Ba4In2P [I4/mmm] by r2SCAN → density 5.01 g/cm³
ZnGa2Sn [Cmcm, #63] by r2SCAN → density 6.76 g/cm³